Simulation summary

Within r2SCAN (VASP, free layers: 2, layers: 4), oxygen on Ir(111) at +1.3% strain is found to have an oxygen adsorption energy (θ = 1/4 ML) of -1.88 eV and an adsorption-induced work-function shift ΔΦ at θ = 1/4 ML of 0.02 eV.
chemisorbed oxygen on two monolayers of Ni on Co(0001) at +3% strain was studied in HSE06 (our DFT code), where its oxygen adsorption energy (θ = 1/4 ML) equals -2.18 eV, its differential O adsorption energy from 1/4 to 1/2 ML equals -1.53 eV and its adsorption-induced work-function shift ΔΦ at θ = 1/4 ML equals 1.41 eV.
the Al(CH3) insertion step at the H3Ge–OH bond was studied in CCSD(T) at the basis limit, where its E_bind of the complex equals 44.83 kJ mol⁻¹, its activation barrier for insertion equals -25.37 kJ mol⁻¹ and its energy change of the reaction equals -259.84 kJ mol⁻¹.
oxygen chemisorbed on a one-atom-thick cobalt overlayer on the (111) face of copper at -4 percent strain was studied in the mean of r2SCAN and BEEF-vdW, where its oxygen adsorption energy (θ = 1/4 ML) equals -2.62 eV, its adsorption-induced work-function shift ΔΦ at θ = 1/4 ML equals 0.29 eV and its energy cost of switching the first and second atomic layers with O on the surface equals 0.55 eV per atom.
the O–Si(IV)–O diffusion step for germanium at the model D interface between Si(110) and SiO2 (around site 28, with Si–O–Si angles of 158° and 135°) was studied in HSE06 hybrid DFT, where its formation energy with respect to the atom in crystalline silicon equals 4.59 eV, its energy after the jump minus energy before equals -0.730 eV and its E_mig equals 0.27 eV.
B for Si in plane 2 (site 1, with 1 Ti and 4 Si as neighbours) at a contact of amorphous Ti0.50Si0.50 on Si, sample 11 was studied in r2SCAN (VASP, relaxed, k points: 4), where its segregation energy relative to the bulk equals -0.41 eV, its ΔSBH for electrons equals 0.06 eV and its dopant-induced volume change equals -14.1 Å3.
O adsorbed on the Re/Ir/Re(0001) sandwich structure was studied in the mean of r2SCAN and BEEF-vdW, where its oxygen adsorption energy (θ = 1/4 ML) equals -3.57 eV and its energy cost of switching the first and second atomic layers with O on the surface equals 0.57 eV per atom.
the Σ9(114) Rh GB co-doped with P and B at interstitial positions 2 and 3, respectively, and another B replacing the Rh atom with the small local volume was studied in r2SCAN meta-GGA, where its grain boundary excess volume equals 1.06 Å and its specific grain boundary resistance equals 0.724 fΩ m².
the Si jump along O–Si(IV)–O around site 40 (128° and 128° Si–O–Si angles) in structural model A of a-SiO2 was studied in r2SCAN (CP2K, relaxed, arrangements: 3), where its formation energy with respect to the atom in crystalline silicon equals 4.86 eV.
Within the mean of r2SCAN and BEEF-vdW, oxygen chemisorbed on a one-atom-thick nickel overlayer on the (111) face of palladium at -1.5 percent strain is found to have an oxygen adsorption energy (θ = 1/4 ML) of -2.59 eV, a frequency of the oxygen vibration normal to the surface at 1/4 ML coverage of 404 cm-1 and an energy cost of switching the first and second atomic layers with O on the surface of 0.59 eV per atom.
Within r2SCAN (VASP, unrelaxed, k points: 2, spin orbit: False), sample 1 of the contact of amorphous Pt0.50Si0.50 on silicon with Si replaced by As at plane 1, site 1 (4 Si neighbours) is found to have a segregation energy relative to the bulk of -0.72 eV and a ΔSBH for electrons of -0.357 eV.
Within r2SCAN (VASP, relaxed, arrangements: 8, spin orbit: False), B hopping along Se(for O)-Si⁴⁺-O at a Si(001)/SiO2 interface, model B (around 27: Si-O-Si 153° and 144°) is found to have an energy after the jump minus energy before of 1.23 eV.
Within BEEF-vdW (VASP, free layers: 2, k points: 12, layers: 4), chemisorbed oxygen on W(110) with -3% lattice strain is found to have an oxygen adsorption energy (θ = 1/4 ML) of -3.86 eV.
chemisorbed oxygen on Pd(111) with -1% lattice strain was studied in the mean of r2SCAN and BEEF-vdW, where its oxygen adsorption energy (θ = 1/4 ML) equals -1.34 eV and its energy cost of switching the first and second atomic layers with O on the surface equals 0.00 eV per atom.
a Σ11(113) grain boundary in Cu with S for its roomy atom, in a 2-fold cell was studied in r2SCAN (our DFT code, on a learned potential's structure, mesh ang: 32), where its segregation energy per defect equals -0.24 eV and its interfacial energy of the grain boundary equals 0.18 J/m^2.
Within r2SCAN (our DFT code, on VASP's structure), P for Si in plane 1 (site 3, with 2 Ti, 1 Ge and 2 Si as neighbours) at a contact of amorphous Ti0.62(Si,Ge)0.38 on Si0.5Ge0.5, sample 1 is found to have a segregation energy relative to the bulk of -1.23 eV and a ΔSBH for electrons of -0.190 eV.
Within CCSD(T) (Psi4, basis: cc-pV(T+d)Z), the insertion of Ga(CH3) into H3Si-Cl is found to have an energy change of the reaction of -110.63 kJ mol⁻¹.
Within r2SCAN (VASP, free layers: 2, k points: 12, layers: 4), oxygen adsorbed on a single atomic layer of technetium on palladium (111) is found to have an oxygen adsorption energy (θ = 1/4 ML) of -4.04 eV and a differential O adsorption energy from 1/4 to 1/2 ML of -3.61 eV.
Within r2SCAN (VASP, relaxed), P for Si in plane 5 (site 1, with 4 Si as neighbours) at a contact of amorphous Hf0.50Si0.50 on Si, sample 2 is found to have a segregation energy relative to the bulk of -0.28 eV, a ΔSBH for electrons of -0.492 eV and a dopant-induced volume change of 2.00 Å3.
a-SiO2 model B, S migration path Si(4+)-O-Al (Si(4+) replaced by Al, across #2, Si-O-Si 117 deg, strain -2.1%, charge -1) was studied in HSE06 (VASP, on a learned potential's structure), where its energy after the jump minus energy before equals -0.150 eV.
As migration along the Si⁰-Sn-O path with Sn replacing Si²⁺ at the Si(001)/SiO2 interface (model A, entry 32, Si-Si bond length 2.36 Å, Si-O-Si bond angle 142°) was studied in PET-MAD (a learned potential), where its formation energy with respect to the atom in crystalline silicon equals 0.89 eV.
Within LDA (SIESTA, unrelaxed, basis: double-ζ polarised, mesh ang: 24, transmission mesh ang: 130), a Σ5(310) GB in Cu is found to have a specific grain boundary resistance of 0.149 fΩ m².
Within ωB97M-V (Psi4), the Al(SiH3) insertion step at the H3Si–SiH2F bond is found to have an activation barrier for insertion of 18.22 kJ mol⁻¹.
Within a tunnelling model on HSE06 + SOC, S for Ge in plane 3 (site 3, with 1 Ti, 1 Ge and 2 Si as neighbours) at a contact of amorphous Ti0.62(Si,Ge)0.38 on Si0.5Ge0.5, sample 3 is found to have a log₁₀[ρc/(Ω cm²)] of -9.27.